DFT results

r2SCAN+rVV10 gives orthorhombic aluminum tetraoxycarbide (010)/cubic copper(I) iodide (100) a work of separation of 0.488 J/m², a shortest distance across of 1.94 Å and an interface dipole of -1.03 eV. HSE06 with spin–orbit coupling predicts that InxGa1−xAs (x = 0.875)/In0.5Al0.3125Ga0.1875As on a (001) In0.625Al0.375As substrate has an electron barrier from the first layer into the second of 0.447 eV, a hole barrier from the first layer into the second of 0.225 eV, a theoretical first layer's gap of 0.362 eV and a theoretical second layer's gap of 1.03 eV. DFT-r2SCAN predicts that scandium monosilicide on a germanium (111) substrate has an interface energy of 0.187 J/m². r2SCAN+rVV10 predicts that bct indium (101)/rhombohedral copper gallium oxide (11-20) (remark: this method failed a lab check: work of separation) has a work of separation of 0.979 J/m². r2SCAN+rVV10 with HSE06 band edges predicts that trigonal SrMg2As2 (10-11) on a tetragonal copper indium diselenide (110) substrate, fit 2 has a valence offset (film less substrate) of 0.393 eV and a conduction offset (film less substrate) of 1.51 eV. a dielectric-dependent hybrid with spin–orbit coupling gives β-Al1.25In0.25Ga0.5O3/β-Al0.75Ga1.25O3 on β-Ga2O3(001) (remark: this method failed a lab check: barrier for holes) a hole barrier from the first layer into the second of -0.194 eV. r2SCAN+rVV10 gives Fd-3m LiGa(111) on I222 Ag2BaSnSe4(100) (remark: this method failed a lab check: work of separation) a work of separation of 1.07 J/m². an estimate of the branch point (r2SCAN+rVV10) gives zinc blende GaN a height of the branch point above the valence-band top of 1.82 eV. r2SCAN+rVV10 predicts that orthorhombic K2PtS2 (001)/cubic tin telluride (100) has a work of separation of 0.385 J/m², a shortest distance across of 3.44 Å and an interface dipole of -1.67 eV. r2SCAN+rVV10 gives P-3c1 Mg4Ta2O9(0001) on F-43m BN(111)B a shortest distance across of 1.41 Å. r2SCAN+rVV10 predicts that Fm-3m SnF3(100) on Fd-3m Ge(100) has a work of separation of 0.467 J/m², a shortest distance across of 1.98 Å and an interface dipole of 0.732 eV. r2SCAN+rVV10 predicts that trigonal ThCu2P2 (0001)/rhombohedral bismuth selenide (0001) has a work of separation of 0.679 J/m², a shortest distance across of 2.49 Å and an interface dipole of 0.131 eV. r2SCAN+rVV10 predicts that titanium disilicide (010) (Cmcm)/orthorhombic germanium monosulfide (001) (remark: this method failed a lab check: work of separation) has a work of separation of 1.98 J/m². r2SCAN+rVV10 predicts that tetragonal PdHg (101)/orthorhombic CaAg (010) has a work of separation of 1.79 J/m², a shortest distance across of 2.65 Å and a contact potential of 1.93 eV. r2SCAN+rVV10 with HSE06 band edges predicts that trigonal lanthanum oxyselenide (0001) on a monoclinic hafnium trisulfide (001) substrate has a valence offset (film less substrate) of 1.68 eV and a conduction offset (film less substrate) of 3.00 eV. r2SCAN+rVV10 gives orthorhombic ScAlN2 (100) [wurtzite (11-20)]/tetragonal lutetium orthovanadate (110) a work of separation of 1.53 J/m², a shortest distance across of 1.80 Å and an interface dipole of 0.390 eV. r2SCAN+rVV10 gives 3C-Ag (111)/rhombohedral MgPSe3 (0001) (remark: this method failed a lab check: work of separation) a work of separation of 0.473 J/m². DFT-r2SCAN gives Ba6SbP3 in P21/m a bulk modulus of 29 GPa. DFT-r2SCAN gives Ti5Si3 on AlP(001) an interface energy of 0.769 J/m². r2SCAN+rVV10 predicts that monoclinic hafnium triselenide (001)/cubic silicon (100), fit 2 has a work of separation of 1.01 J/m², a shortest distance across of 2.37 Å and an interface dipole of 0.430 eV. r2SCAN+rVV10 predicts that matlockite-type calcium hydride bromide (001)/orthorhombic perovskite potassium niobate (010) has a work of separation of 0.325 J/m², a shortest distance across of 2.57 Å and an interface dipole of 1.58 eV. HSE06 with spin-orbit coupling where it matters, over all directions gives Mg2Si2AsP3 in C2 a mean electron mass of 0.35 electron masses. r2SCAN+rVV10 predicts that Pm-3m TmIn3(110) on Pnma YScO3(100) (remark: this method failed a lab check: work of separation) has a work of separation of 1.43 J/m². r2SCAN+rVV10 predicts that α-Ti3AlC2 (0001)/rhombohedral molybdenum disulfide (0001) (remark: this method failed a lab check: work of separation) has a work of separation of 3.00 J/m². r2SCAN+rVV10 with HSE06 band edges predicts that silicon carbide (100) (F-43m) on a tetragonal tin dioxide (100) substrate, fit 2 has a valence offset (film less substrate) of 1.43 eV and a conduction offset (film less substrate) of 0.804 eV. r2SCAN+rVV10 with HSE06 band edges predicts that C2/c Nb2O5(100) on P21/m TiS3(001) has a valence offset (film less substrate) of -2.19 eV and a conduction offset (film less substrate) of 0.831 eV. DFT-r2SCAN predicts that TaW in Fd-3m has a density of 18.07 g/cm³, an energy above competing phases of 39 meV/atom, a cohesive energy of 8.03 eV/atom and a states at Fermi level of 0.73 per eV per atom. HSE06 with r2SCAN's spin-orbit shift predicts that the 2D heterostructure MoTeSe/MoSTe has a theoretical lower sheet's gap of 1.49 eV and a theoretical upper sheet's gap of 1.59 eV. r2SCAN+rVV10 with HSE06 band edges predicts that the 2D heterostructure WTeS/MoxW1−xS2 (x = 0.5) has an electron barrier from the lower sheet into the upper of -0.355 eV. r2SCAN+rVV10 with HSE06 band edges predicts that a film of MgCu2-type HfMo2 (100) on tetragonal BST50 (100) [perovskite (110)] (remark: this method failed a lab check: a barrier's change between two metals on one substrate) has an electron barrier of 0.0489 eV and a hole barrier of 3.26 eV. r2SCAN+rVV10 predicts that hexagonal molybdenum mononitride (11-20)/antifluorite potassium telluride (111) has a shortest distance across of 2.66 Å and an interface dipole of 2.51 eV. r2SCAN+rVV10 with HSE06 band edges gives the tantalum diselenide/gallium selenide monolayer junction (remark: this method failed a lab check: a barrier's change between two contacts, against spectra) an electron barrier of 2.06 eV and a hole barrier of 0.932 eV.